DFT-r2SCAN predicts that Zn substituting for Al (2-fold site) in RhAl5 (space group I4/mcm) (1 in 20) has an a of 6.348 angstrom, a unit-cell parameter c of 9.731 angstrom, an average distance from the dopant site to its 2 nearest neighbors of 2.478 angstrom and a volume change per atom of -0.606 %.

GW (G0W0@r²SCAN) predicts that the (100) face of RuPS (space group P21/c, monoclinic) (t_film = 5.3 Å) has a calculated direct gap Eg,dir of 0.455 eV.

HSE06+D3 predicts that a 2D sheet of InAt3 (space group C2/m, monoclinic) (number of layers: 2) has an ionization potential (IP) of 6.4 eV.

TASK predicts that MnPd6Sb (space group P4/mmm, tetragonal) has a net magnetic moment μ of 0.6 μB per atom.